First-principles data

At the r2SCAN ΔSCF on r2SCAN+rVV10 geometries level, a surface Ir atom (bonded to 9 Ir, and to Cl of the adsorbate; 1.2 Å below the adsorbate-free surface's top heavy atom; one of 2 alike) beside intact adsorbed WCl5 on Ir(111)-(2×2)-O (θ = 1/4, fcc sites) (coverage 0.98 per nm²) (remark: its lab check passed, but had no case like this; a bond of the surface opens) shows a BE(Ir 4f7/2) relative to the Fermi edge with single-line experimental calibration of 60.46 eV, an Ir 4f7/2 core-level shift with respect to the substrate line of -0.35 eV, an Ir 4f7/2 core-level shift excluding final-state screening, relative to the same line of the substrate of -0.40 eV and a final-state term of ΔE_B(Ir 4f7/2) relative to the substrate peak of 0.05 eV.